Computed values

[r2SCAN+rVV10] orthorhombic La3GeSb [Cmcm]: mean atomic volume = 32 A^3/atom
[r2SCAN] monoclinic Co5Pt2 [C2/m]: mean atomic volume = 12 A^3/atom
[r2SCAN] monoclinic Pd4CuIn [C2/m]: mean atomic volume = 15 A^3/atom
[r2SCAN] tetragonal CsNa2VO4 [I-42m]: mean atomic volume = 17 A^3/atom